Computed values

Compound, Case, Theory, Remark, Result
amorphous In-Ga-Zn-O (In:Ga:Zn = 1:3:2), "O atom (bonded to 1 In, 1 Ga and 2 Zn; 3.06 Å from the defect) at interstitial H (charge +1; as a hydroxyl; nearest metals Zn at 2.4 Å, In at 2.5 Å, In at 2.8 Å, Ga at 2.9 Å and Zn at 2.9 Å)", DFT (r2SCAN), "not checked against measurements; a learned potential made the glass; without the cell's charged background, about 0.2 eV higher per unit of positive charge; with the core hole its sign may differ", initial-state O 1s binding-energy shift (relative to its element's mean in the defect-free film) 0.23 eV; initial-state O 1s binding-energy shift (relative to the same atom without the defect) 0.09 eV
amorphous In-Ga-Zn-O (In:Ga:Zn = 1:2:1), "O atom (bonded to 2 In and 1 Ga; 2.99 Å from the defect) at an O vacancy holding one H (charge +1; as H on metal; the missing O was bonded to 2 In and 1 Ga; nearest metals In at 2.0 Å, In at 2.1 Å, Ga at 3.0 Å, In at 3.3 Å and Zn at 3.3 Å)", DFT (r2SCAN), "not checked against measurements; a learned potential made the glass; without the cell's charged background, about 0.2 eV higher per unit of positive charge; with the core hole its sign may differ", initial-state O 1s binding-energy shift (relative to its element's mean in the defect-free film) -0.21 eV; initial-state O 1s binding-energy shift (relative to the same atom without the defect) 0.16 eV
low-density non-crystalline InGaZnO4 (mass density 5.53 g/cm³), "O atom (bonded to 1 In, 1 Ga and 1 Zn; 3.50 Å from the defect) at an O vacancy holding two H (charge 0; as two H on metals; the missing O was bonded to 1 Ga and 2 Zn; nearest metals Zn at 1.7 Å, Ga at 2.2 Å, Zn at 2.6 Å, Zn at 3.3 Å and Ga at 3.7 Å)", DFT (r2SCAN), not checked against measurements; a learned potential made the glass; includes a lasting rearrangement of the glass; with the core hole its sign may differ, initial-state O 1s binding-energy shift (relative to its element's mean in the defect-free film) -0.15 eV; initial-state O 1s binding-energy shift (relative to the same atom without the defect) 0.12 eV
amorphous In-Ga-Zn oxide (In:Ga:Zn = 2:1:2), "O atom (bonded to 2 Ga and 2 Zn; 2.90 Å from the defect) at an O vacancy holding one H (charge +1; as H on metal; the missing O was bonded to 3 In and 1 Ga; nearest metals Ga at 1.8 Å, In at 2.4 Å, In at 2.5 Å, In at 2.5 Å and Ga at 3.6 Å)", DFT (r2SCAN), "not checked against measurements; a learned potential made the glass; without the cell's charged background, about 0.2 eV higher per unit of positive charge; with the core hole its sign may differ", initial-state O 1s binding-energy shift (relative to its element's mean in the defect-free film) 0.45 eV; initial-state O 1s binding-energy shift (relative to the same atom without the defect) 0.01 eV
amorphous In-Ga-Zn oxide (In:Ga:Zn = 5:1:3), "O atom (bonded to 3 In and 1 Zn; 3.53 Å from the defect) at an O vacancy (charge +2; the missing O was bonded to 2 In and 1 Zn; nearest metals Zn at 2.2 Å, In at 2.3 Å, In at 2.7 Å, Zn at 3.2 Å and In at 3.3 Å)", DFT (r2SCAN), "not checked against measurements; a learned potential made the glass; without the cell's charged background, about 0.2 eV higher per unit of positive charge; with the core hole its sign may differ", initial-state O 1s binding-energy shift (relative to its element's mean in the defect-free film) -0.07 eV; initial-state O 1s binding-energy shift (relative to the same atom without the defect) -0.17 eV
amorphous ternary oxide containing indium and zinc in a mole ratio of 1 to 2, "O atom (bonded to 2 In and 2 Zn; 3.53 Å from the defect) at interstitial H (charge +1; as a hydroxyl; nearest metals Zn at 2.3 Å, Zn at 2.4 Å, In at 2.4 Å, Zn at 2.4 Å and In at 2.8 Å)", DFT (r2SCAN), "not checked against measurements; a learned potential made the glass; without the cell's charged background, about 0.2 eV higher per unit of positive charge; with the core hole its sign may differ", initial-state O 1s binding-energy shift (relative to its element's mean in the defect-free film) 0.18 eV; initial-state O 1s binding-energy shift (relative to the same atom without the defect) 0.10 eV
amorphous In-Ga-Zn oxide (In:Ga:Zn = 1:3:6), "O atom (bonded to 2 Ga and 2 Zn; 2.62 Å from the defect) at an O vacancy (charge +2; the missing O was bonded to 1 Ga and 3 Zn; nearest metals Zn at 2.1 Å, Zn at 2.4 Å, Ga at 2.5 Å, Ga at 2.9 Å and Zn at 3.2 Å)", DFT (r2SCAN), "not checked against measurements; a learned potential made the glass; the structure isn't a minimum in HSE06; includes a lasting rearrangement of the glass; without the cell's charged background, about 0.2 eV higher per unit of positive charge; with the core hole its sign may differ", initial-state O 1s binding-energy shift (relative to its element's mean in the defect-free film) 0.51 eV; initial-state O 1s binding-energy shift (relative to the same atom without the defect) -0.06 eV
amorphous In-Ga-Zn-O (In:Ga:Zn = 1:4:1), "O atom (bonded to 3 Ga; 3.87 Å from the defect) at interstitial H (charge -1; as H on metal; nearest metals Ga at 1.6 Å, Ga at 1.7 Å, Ga at 2.9 Å, Ga at 3.1 Å and Ga at 3.2 Å)", DFT (r2SCAN), "not checked against measurements; a learned potential made the glass; usually not the lowest form at this charge; without the cell's charged background, about 0.2 eV higher per unit of positive charge; with the core hole its sign may differ", initial-state O 1s binding-energy shift (relative to its element's mean in the defect-free film) -0.22 eV; initial-state O 1s binding-energy shift (relative to the same atom without the defect) 0.00 eV
amorphous In-Ga-Zn-O (In:Ga:Zn = 3:1:2), "O atom (bonded to 3 In and 1 Zn; 2.86 Å from the defect) at interstitial H (charge -1; as a hydroxyl; nearest metals Zn at 2.4 Å, Zn at 2.4 Å, In at 2.6 Å, In at 2.7 Å and In at 2.9 Å)", DFT (r2SCAN), "not checked against measurements; a learned potential made the glass; the structure isn't a minimum in HSE06; it may ionize in a larger cell; metals trap two of the electrons, and in HSE06 such forms are almost never as stable as charge +1; includes a lasting rearrangement of the glass; without the cell's charged background, about 0.2 eV higher per unit of positive charge; with the core hole its sign may differ", initial-state O 1s binding-energy shift (relative to its element's mean in the defect-free film) 0.07 eV; initial-state O 1s binding-energy shift (relative to the same atom without the defect) -0.33 eV
a-In2O3, "O atom (bonded to 4 In; 3.20 Å from the defect) at an O vacancy holding one H (charge +1; as H on metal; the missing O was bonded to 4 In; nearest metals In at 1.8 Å, In at 2.6 Å, In at 2.6 Å, In at 3.6 Å and In at 3.6 Å)", DFT (r2SCAN), "not checked against measurements; a learned potential made the glass; includes a lasting rearrangement of the glass; without the cell's charged background, about 0.2 eV higher per unit of positive charge; with the core hole its sign may differ", initial-state O 1s binding-energy shift (relative to its element's mean in the defect-free film) -0.12 eV; initial-state O 1s binding-energy shift (relative to the same atom without the defect) -0.02 eV
amorphous In-Ga-Zn oxide (In:Ga:Zn = 4:1:1), "O atom (bonded to 2 In and 1 Ga; to 2 In, 1 Ga and 1 Zn without the defect; 3.49 Å from the defect) at interstitial H (charge -1; as a hydroxyl; nearest metals Ga at 2.3 Å, In at 2.4 Å, In at 2.6 Å, Zn at 2.7 Å and In at 2.7 Å)", DFT (r2SCAN), "not checked against measurements; a learned potential made the glass; metals trap two of the electrons, and in HSE06 such forms are almost never as stable as charge +1; without the cell's charged background, about 0.2 eV higher per unit of positive charge; with the core hole its sign may differ", initial-state O 1s binding-energy shift (relative to its element's mean in the defect-free film) -0.23 eV; initial-state O 1s binding-energy shift (relative to the same atom without the defect) -0.60 eV
a-Ga2O3, "O atom (bonded to 4 Ga; 2.20 Å from the defect) at an O vacancy holding one H (charge -1; as H on metal; the missing O was bonded to 3 Ga; nearest metals Ga at 1.8 Å, Ga at 1.9 Å, Ga at 2.4 Å, Ga at 3.3 Å and Ga at 3.6 Å)", DFT (r2SCAN), "not checked against measurements; a learned potential made the glass; metals trap two of the electrons, and in HSE06 such forms are almost never as stable as charge +1; without the cell's charged background, about 0.2 eV higher per unit of positive charge; with the core hole its sign may differ", initial-state O 1s binding-energy shift (relative to its element's mean in the defect-free film) 0.38 eV; initial-state O 1s binding-energy shift (relative to the same atom without the defect) 0.56 eV
amorphous ternary oxide containing indium and zinc in a mole ratio of 1 to 1, "O atom (neighbours Zn at 1.93 Å (which has 5 O), In at 2.12 Å (6 O), In at 2.15 Å (6 O), In at 2.27 Å (6 O)), non-defective cell, melt-quench realization 3", DFT (r2SCAN), not checked against measurements; a learned potential made the glass, initial-state O 1s binding-energy shift (relative to its element's mean in the defect-free film) -0.18 eV
amorphous In-Ga-Zn oxide (In:Ga:Zn = 1:1:2), "O atom (neighbours Zn at 1.97 Å (which has 4 O), Zn at 2.01 Å (3 O), Zn at 2.03 Å (4 O), In at 2.17 Å (6 O); 3.1 Å from the defect) at an O vacancy (charge 0; the missing O was bonded to 1 Ga and 2 Zn; nearest metals Ga at 1.5 Å, Zn at 1.6 Å, Zn at 2.0 Å, Zn at 3.5 Å and Zn at 3.6 Å)", DFT (r2SCAN), not checked against measurements; a learned potential made the glass; with the core hole its sign may differ, initial-state O 1s binding-energy shift (relative to its element's mean in the defect-free film) 0.10 eV; initial-state O 1s binding-energy shift (relative to the same atom without the defect) 0.22 eV
amorphous ternary oxide containing indium and gallium in a mole ratio of 1 to 2, "O atom (bonded to 1 In and 2 Ga; 3.44 Å from the defect) (the lower in shift of 2 such) at an O vacancy (charge +2; the missing O was bonded to 1 In and 2 Ga; nearest metals Ga at 1.7 Å, Ga at 1.9 Å, In at 2.2 Å, In at 3.2 Å and Ga at 3.5 Å)", DFT (r2SCAN), "not checked against measurements; a learned potential made the glass; without the cell's charged background, about 0.2 eV higher per unit of positive charge; with the core hole its sign may differ", initial-state O 1s binding-energy shift (relative to its element's mean in the defect-free film) -0.35 eV; initial-state O 1s binding-energy shift (relative to the same atom without the defect) 0.18 eV
amorphous In-Zn oxide (In:Zn = 1:3), "O atom (of a hydroxyl; neighbours Zn at 1.96 Å (which has 4 O), Zn at 2.10 Å (5 O), Zn at 2.13 Å (4 O); H at 0.981 Å; 0.98 Å from the defect) at interstitial H (charge +1; as a hydroxyl; nearest metals Zn at 2.5 Å, Zn at 2.5 Å, Zn at 2.6 Å, Zn at 2.6 Å and Zn at 2.6 Å)", DFT (r2SCAN), "not checked against measurements; a learned potential made the glass; includes a lasting rearrangement of the glass; without the cell's charged background, about 0.2 eV higher per unit of positive charge; with the core hole its sign may differ", initial-state O 1s binding-energy shift (relative to its element's mean in the defect-free film) 0.81 eV; initial-state O 1s binding-energy shift (relative to the same atom without the defect) 1.19 eV
amorphous In-Ga-Zn-O (In:Ga:Zn = 4:2:3), "O atom (bonded to 2 In and 2 Zn; 3.37 Å from the defect) at interstitial H (charge -1; as a hydroxyl; nearest metals Zn at 2.3 Å, Zn at 2.5 Å, Zn at 2.7 Å, In at 2.7 Å and In at 2.8 Å)", DFT (r2SCAN), "not checked against measurements; a learned potential made the glass; it may ionize in a larger cell; metals trap two of the electrons, and in HSE06 such forms are almost never as stable as charge +1; without the cell's charged background, about 0.2 eV higher per unit of positive charge; with the core hole its sign may differ", initial-state O 1s binding-energy shift (relative to its element's mean in the defect-free film) -0.30 eV; initial-state O 1s binding-energy shift (relative to the same atom without the defect) 0.06 eV
amorphous ternary oxide containing indium and zinc in a mole ratio of 5 to 1, "O atom (bonded to 4 In; 2.99 Å from the defect) at interstitial H (charge -1; as a hydroxyl; nearest metals Zn at 2.5 Å, In at 2.6 Å, In at 2.8 Å, In at 2.9 Å and In at 2.9 Å)", DFT (r2SCAN), "not checked against measurements; a learned potential made the glass; it may ionize in a larger cell; metals trap two of the electrons, and in HSE06 such forms are almost never as stable as charge +1; includes a lasting rearrangement of the glass; without the cell's charged background, about 0.2 eV higher per unit of positive charge; with the core hole its sign may differ", initial-state O 1s binding-energy shift (relative to its element's mean in the defect-free film) -0.43 eV; initial-state O 1s binding-energy shift (relative to the same atom without the defect) -0.20 eV
amorphous In-Ga-Zn-O (In:Ga:Zn = 2:1:1), "O atom (bonded to 4 In; 3.88 Å from the defect) at interstitial H (charge -1; as a hydroxyl; nearest metals In at 2.5 Å, Zn at 2.5 Å, In at 2.6 Å, In at 2.6 Å and Zn at 2.7 Å)", DFT (r2SCAN), "not checked against measurements; a learned potential made the glass; metals trap two of the electrons, and in HSE06 such forms are almost never as stable as charge +1; without the cell's charged background, about 0.2 eV higher per unit of positive charge; with the core hole its sign may differ", initial-state O 1s binding-energy shift (relative to its element's mean in the defect-free film) -0.11 eV; initial-state O 1s binding-energy shift (relative to the same atom without the defect) -0.11 eV
amorphous ternary oxide containing indium and gallium in a mole ratio of 3 to 1, "O atom (bonded to 1 In and 3 Ga; to 3 Ga without the defect; 4.00 Å from the defect) at interstitial H (charge -1; as H on metal; nearest metals In at 1.7 Å, Ga at 2.3 Å, In at 3.0 Å, Ga at 3.2 Å and Ga at 3.2 Å)", DFT (r2SCAN), "not checked against measurements; a learned potential made the glass; the structure isn't a minimum in HSE06; usually not the lowest form at this charge; includes a lasting rearrangement of the glass; without the cell's charged background, about 0.2 eV higher per unit of positive charge; with the core hole its sign may differ", initial-state O 1s binding-energy shift (relative to its element's mean in the defect-free film) 0.34 eV; initial-state O 1s binding-energy shift (relative to the same atom without the defect) 0.30 eV
amorphous In-Ga-Zn-O (In:Ga:Zn = 10:1:1), "O atom (bonded to 3 In and 1 Ga; 3.81 Å from the defect) at interstitial H (charge -1; as a hydroxyl; nearest metals Ga at 2.4 Å, In at 2.4 Å, Zn at 2.6 Å, In at 2.8 Å and In at 3.1 Å)", DFT (r2SCAN), "not checked against measurements; a learned potential made the glass; metals trap two of the electrons, and in HSE06 such forms are almost never as stable as charge +1; includes a lasting rearrangement of the glass; without the cell's charged background, about 0.2 eV higher per unit of positive charge; with the core hole its sign may differ", initial-state O 1s binding-energy shift (relative to its element's mean in the defect-free film) 0.25 eV; initial-state O 1s binding-energy shift (relative to the same atom without the defect) 0.19 eV
amorphous Ga-Zn oxide (Ga:Zn = 5:1), "O atom (bonded to 2 Ga and 1 Zn; 3.50 Å from the defect) at an O vacancy (charge +2; the missing O was bonded to 3 Ga; nearest metals Ga at 2.3 Å, Ga at 2.3 Å, Ga at 2.6 Å, Ga at 2.8 Å and Ga at 3.5 Å)", DFT (r2SCAN), "not checked against measurements; a learned potential made the glass; without the cell's charged background, about 0.2 eV higher per unit of positive charge; with the core hole its sign may differ", initial-state O 1s binding-energy shift (relative to its element's mean in the defect-free film) 0.16 eV; initial-state O 1s binding-energy shift (relative to the same atom without the defect) -0.14 eV
amorphous In-Ga-Zn-O (In:Ga:Zn = 3:1:1), "O atom (bonded to 2 In and 2 Zn; 3.61 Å from the defect) at an O vacancy holding two H (charge +2; as one H on metal and a hydroxyl; the missing O was bonded to 1 In and 3 Zn; nearest metals In at 2.0 Å, Zn at 2.1 Å, Zn at 2.3 Å, Zn at 2.8 Å and Zn at 3.1 Å)", DFT (r2SCAN), "not checked against measurements; a learned potential made the glass; without the cell's charged background, about 0.2 eV higher per unit of positive charge; with the core hole its sign may differ", initial-state O 1s binding-energy shift (relative to its element's mean in the defect-free film) 0.22 eV; initial-state O 1s binding-energy shift (relative to the same atom without the defect) 0.20 eV